Calculated properties

G0W0@ωB97X-D3(BJ)//ωB97X-D3(BJ) run on gaseous SnF2(OH), name: difluoro(hydroxo)tin (remark: not checked against measurements) finished: ionisation energy of occupied level 7, counted from the highest, degenerate levels grouped = 14.9 eV, ionisation energy of occupied level 8, counted from the highest, degenerate levels grouped = 15.2 eV, ionisation energy of occupied level 9, counted from the highest, degenerate levels grouped = 15.7 eV, ionisation energy of occupied level 10, counted from the highest, degenerate levels grouped = 16.5 eV, ionisation energy of occupied level 11, counted from the highest, degenerate levels grouped = 16.8 eV, ionisation energy of occupied level 12, counted from the highest, degenerate levels grouped = 18.2 eV
G0W0@ωB97X-D3(BJ)//ωB97X-D3(BJ) run on gaseous Ru(MeCp)(dmpd), name: (2,4-dimethylpentadienyl)(methylcyclopentadienyl)ruthenium (remark: not checked against measurements) finished: ionisation energy of occupied level 7, counted from the highest, degenerate levels grouped = 9.8 eV, ionisation energy of occupied level 8, counted from the highest, degenerate levels grouped = 10.9 eV, ionisation energy of occupied level 9, counted from the highest, degenerate levels grouped = 11.9 eV, ionisation energy of occupied level 10, counted from the highest, degenerate levels grouped = 12.5 eV, ionisation energy of occupied level 11, counted from the highest, degenerate levels grouped = 12.7 eV, ionisation energy of occupied level 12, counted from the highest, degenerate levels grouped = 12.7 eV
G0W0@ωB97X-D3(BJ)//ωB97X-D3(BJ) run on gaseous ReF4, name: rhenium tetrafluoride (remark: not checked against measurements) finished: ionisation energy of occupied level 7, counted from the highest, degenerate levels grouped = 16.0 eV, ionisation energy of occupied level 8, counted from the highest, degenerate levels grouped = 16.2 eV, ionisation energy of occupied level 9, counted from the highest, degenerate levels grouped = 17.4 eV, ionisation energy of occupied level 10, counted from the highest, degenerate levels grouped = 17.8 eV, ionisation energy of occupied level 11, counted from the highest, degenerate levels grouped = 18.1 eV, ionisation energy of occupied level 12, counted from the highest, degenerate levels grouped = 18.6 eV
G0W0@ωB97X-D3(BJ)//ωB97X-D3(BJ) run on gaseous Ta(OEt)5, name: pentaethoxotantalum (remark: not checked against measurements) finished: ionisation energy of occupied level 7, counted from the highest, degenerate levels grouped = 13.3 eV, ionisation energy of occupied level 8, counted from the highest, degenerate levels grouped = 13.6 eV, ionisation energy of occupied level 9, counted from the highest, degenerate levels grouped = 13.6 eV, ionisation energy of occupied level 10, counted from the highest, degenerate levels grouped = 14.0 eV, ionisation energy of occupied level 11, counted from the highest, degenerate levels grouped = 14.3 eV, ionisation energy of occupied level 12, counted from the highest, degenerate levels grouped = 15.1 eV
G0W0@ωB97X-D3(BJ)//ωB97X-D3(BJ) run on gaseous MoCl(OMe), name: chloro(methoxo)molybdenum (remark: not checked against measurements) finished: ionisation energy of occupied level 7, counted from the highest, degenerate levels grouped = 11.5 eV, ionisation energy of occupied level 8, counted from the highest, degenerate levels grouped = 11.8 eV, ionisation energy of occupied level 9, counted from the highest, degenerate levels grouped = 12.1 eV, ionisation energy of occupied level 10, counted from the highest, degenerate levels grouped = 12.3 eV, ionisation energy of occupied level 11, counted from the highest, degenerate levels grouped = 12.7 eV, ionisation energy of occupied level 12, counted from the highest, degenerate levels grouped = 15.5 eV
G0W0@ωB97X-D3(BJ)//ωB97X-D3(BJ) run on gaseous CoCp(NMe3), name: (cyclopentadienyl)(trimethylamine)cobalt (remark: not checked against measurements) finished: ionisation energy of occupied level 7, counted from the highest, degenerate levels grouped = 7.9 eV, ionisation energy of occupied level 8, counted from the highest, degenerate levels grouped = 8.8 eV, ionisation energy of occupied level 9, counted from the highest, degenerate levels grouped = 9.1 eV, ionisation energy of occupied level 10, counted from the highest, degenerate levels grouped = 10.8 eV, ionisation energy of occupied level 11, counted from the highest, degenerate levels grouped = 11.0 eV, ionisation energy of occupied level 12, counted from the highest, degenerate levels grouped = 12.0 eV
G0W0@ωB97X-D3(BJ)//ωB97X-D3(BJ) run on gaseous FeI3, name: iron triiodide (remark: not checked against measurements) finished: ionisation energy of occupied level 7, counted from the highest, degenerate levels grouped = 10.5 eV, ionisation energy of occupied level 8, counted from the highest, degenerate levels grouped = 10.8 eV, ionisation energy of occupied level 9, counted from the highest, degenerate levels grouped = 11.1 eV, ionisation energy of occupied level 10, counted from the highest, degenerate levels grouped = 11.2 eV, ionisation energy of occupied level 11, counted from the highest, degenerate levels grouped = 12.4 eV, ionisation energy of occupied level 12, counted from the highest, degenerate levels grouped = 12.7 eV
G0W0@ωB97X-D3(BJ)//ωB97X-D3(BJ) run on gaseous BCl2(hfac), name: dichloro(hexafluoroacetylacetonato)borane finished: ionisation energy of occupied level 7, counted from the highest, degenerate levels grouped = 14.9 eV, ionisation energy of occupied level 8, counted from the highest, degenerate levels grouped = 15.2 eV, ionisation energy of occupied level 9, counted from the highest, degenerate levels grouped = 16.0 eV, ionisation energy of occupied level 10, counted from the highest, degenerate levels grouped = 16.3 eV, ionisation energy of occupied level 11, counted from the highest, degenerate levels grouped = 16.3 eV, ionisation energy of occupied level 12, counted from the highest, degenerate levels grouped = 16.8 eV